Simulation summary

r²SCAN gives Mg$_2$SrP$_2$ (P$\bar{3}$m1) a r2SCAN-BTE phonon thermal conductivity at room temperature, maximised over all directions of 8.00 W m-1 K-1, an average LTC at room temperature excluding isotope scattering, from r2SCAN Boltzmann transport calculations of 7.56 W m-1 K-1, a fractional four-phonon contribution to the inverse lifetime of heat-carrying phonons at room temperature from Boltzmann transport theory at the r2SCAN level of 4.0 %, a phonon mean free path at 50% cumulative lattice thermal conductivity at room temperature (BTE, r2SCAN) of 51.5 nm, a κ$_{ph}$,a (300 K, r2SCAN BTE) of 8.00 W m-1 K-1 and a b-axis lattice thermal conductivity at room temperature from the Boltzmann transport equation with r2SCAN of 8.00 W m-1 K-1.
r²SCAN predicts that InMg$_2$PN$_4$ (Pmn2$_1$) has a r2SCAN-BTE phonon thermal conductivity at room temperature, maximised over all directions of 33.75 W m-1 K-1.
r²SCAN predicts that Y$_2$TeS$_2$ (Pnma) (temperature: 300) has a r2SCAN-BTE phonon thermal conductivity at room temperature, maximised over all directions of 2.76 W m-1 K-1, an average LTC at room temperature excluding isotope scattering, from r2SCAN Boltzmann transport calculations of 1.84 W m-1 K-1, a fractional four-phonon contribution to the inverse lifetime of heat-carrying phonons at room temperature from Boltzmann transport theory at the r2SCAN level of 8.1 %, a phonon mean free path at 50% cumulative lattice thermal conductivity at room temperature (BTE, r2SCAN) of 8.8 nm, a κ$_{ph}$,a (300 K, r2SCAN BTE) of 1.48 W m-1 K-1 and a b-axis lattice thermal conductivity at room temperature from the Boltzmann transport equation with r2SCAN of 1.26 W m-1 K-1.
r²SCAN+rVV10 gives Cd5TeS4 (I-4m2) a r2SCAN-BTE phonon thermal conductivity at room temperature, maximised over all directions of 3.99 W m-1 K-1.
r²SCAN+rVV10 predicts that ZrGe$_2$O$_6$ (P4$_2$/mnm) (temperature: 300, grain: 20) has a r2SCAN-BTE phonon thermal conductivity at room temperature, maximised over all directions of 11.37 W m-1 K-1, an average LTC at room temperature excluding isotope scattering, from r2SCAN Boltzmann transport calculations of 10.07 W m-1 K-1, a fractional four-phonon contribution to the inverse lifetime of heat-carrying phonons at room temperature from Boltzmann transport theory at the r2SCAN level of 3.8 %, a phonon mean free path at 50% cumulative lattice thermal conductivity at room temperature (BTE, r2SCAN) of 14.2 nm, a κ$_{ph}$,a (300 K, r2SCAN BTE) of 9.15 W m-1 K-1 and a b-axis lattice thermal conductivity at room temperature from the Boltzmann transport equation with r2SCAN of 9.15 W m-1 K-1.
r²SCAN gives weberite-type NbLa$_3$O$_7$ (Pnma) a r2SCAN-BTE phonon thermal conductivity at room temperature, maximised over all directions of 2.28 W m-1 K-1.
r²SCAN predicts that KAsO3 (P-1) has a r2SCAN-BTE phonon thermal conductivity at room temperature, maximised over all directions of 0.66 W m-1 K-1.
r²SCAN predicts that SrAlGeF (P3m1) (temperature: 300) has a r2SCAN-BTE phonon thermal conductivity at room temperature, maximised over all directions of 4.83 W m-1 K-1, an average LTC at room temperature excluding isotope scattering, from r2SCAN Boltzmann transport calculations of 4.64 W m-1 K-1, a fractional four-phonon contribution to the inverse lifetime of heat-carrying phonons at room temperature from Boltzmann transport theory at the r2SCAN level of 10.7 %, a phonon mean free path at 50% cumulative lattice thermal conductivity at room temperature (BTE, r2SCAN) of 33.0 nm, a κ$_{ph}$,a (300 K, r2SCAN BTE) of 4.83 W m-1 K-1 and a b-axis lattice thermal conductivity at room temperature from the Boltzmann transport equation with r2SCAN of 4.83 W m-1 K-1.
r²SCAN+rVV10 predicts that MoW$_3$Se$_8$ (P$\bar{6}$m2) has a r2SCAN-BTE phonon thermal conductivity at room temperature, maximised over all directions of 53.93 W m-1 K-1.
r²SCAN predicts that MgBe2Te3 (Cmc21) (temperature: 300) has a r2SCAN-BTE phonon thermal conductivity at room temperature, maximised over all directions of 18.84 W m-1 K-1, an average LTC at room temperature excluding isotope scattering, from r2SCAN Boltzmann transport calculations of 20.84 W m-1 K-1, a fractional four-phonon contribution to the inverse lifetime of heat-carrying phonons at room temperature from Boltzmann transport theory at the r2SCAN level of 11.1 %, a phonon mean free path at 50% cumulative lattice thermal conductivity at room temperature (BTE, r2SCAN) of 125.1 nm, a κ$_{ph}$,a (300 K, r2SCAN BTE) of 15.71 W m-1 K-1 and a b-axis lattice thermal conductivity at room temperature from the Boltzmann transport equation with r2SCAN of 17.44 W m-1 K-1.
r²SCAN predicts that InAl2P3 (Cc) has a r2SCAN-BTE phonon thermal conductivity at room temperature, maximised over all directions of 26.18 W m-1 K-1.
r²SCAN predicts that BeCd$_4$Se$_5$ (I$\bar{4}$) has a r2SCAN-BTE phonon thermal conductivity at room temperature, maximised over all directions of 4.51 W m-1 K-1.